DFT results

Task: estimate the HSE06 with spin–orbit coupling result for holes in AlWO4 (space group C2/m) (remark: The holes are so heavy that they may hop rather than move in bands, which the calculation assumes).
Answer: Seebeck coefficient at 900 K (doping 1e+18 per cm³) 840 μV/K, Seebeck coefficient at 900 K (doping 1e+19 per cm³) 642 μV/K, Seebeck coefficient at 900 K (doping 1e+20 per cm³) 443 μV/K and Seebeck coefficient at 900 K (doping 1e+21 per cm³) 240 μV/K